First-principles data

Sc<sub>3</sub>MgAg<sub>4</sub> (R-3m), (11-20) surface plane; r2SCAN; electron work function 3.72 eV
Ca2V3O9 (Cc); r²SCAN+U; OH adsorption free energy 0.23 eV; oxygen evolution overpotential η 1.55 V; Gibbs free energy change for converting adsorbed OH to adsorbed O 0.65 eV
TbAuCd (P-62m), pair: Au Cd; PET-OMat scaled to r²SCAN, in a cluster expansion on structures that the potential relaxed and DFT didn't; order–disorder temperature T<sub>OD</sub> from a cluster expansion fitted to ML-potential energies and scaled to DFT 2140 K; fractional antisite occupancy at 1000 K from a cluster expansion fitted to a machine-learning interatomic potential and scaled to DFT 8.2 %; ordering energy from an MLIP-based cluster expansion, scaled to DFT 106 meV atom⁻¹
DyTiO3Cl (C2/m); HSE06; density 5.46 g/cc; formation energy ΔE<sub>cp</sub> relative to the most competing phases -16 meV atom⁻¹
Ti<sub>2</sub>CSb (P6<sub>3</sub>/mmc), (10-13) surface plane; PBEsol; surface formation energy 1.60 J/m2
KPtIn<sub>3</sub> (Pnma), (101) surface plane; r2SCAN (remark: on (101), nearest to Pt); dissociation barrier of adsorbed H<sub>2</sub> (r2SCAN) 0.55 eV; kinetic barrier to dissociative adsorption of H<sub>2</sub> gas with the r2SCAN meta-GGA 0.476 eV; transition-state energy E<sub>TS</sub> for dissociative adsorption of H<sub>2</sub> (r²SCAN) 0.48 eV
stannite Cu2HgGeTe4 (I-42m); r²SCAN+rVV10; elongation of the equilibrium crystal shape 1; flatness of the equilibrium crystal shape 1.09; fraction of the Wulff shape covered by the predominant {hkl} family 23.8 %; weighted surface energy γ̄ (Wulff shape) 0.48 J/m2; formation energy ΔE<sub>f</sub> for a 5 nm crystallite -0.019 eV atom⁻¹; particle sphericity from the Wulff construction 0.96
ScGa<sub>2</sub> (Cmmm), (010) surface plane; RPBE; RPBE E<sub>ads</sub>(N<sub>2</sub>, molecular) -0.27 eV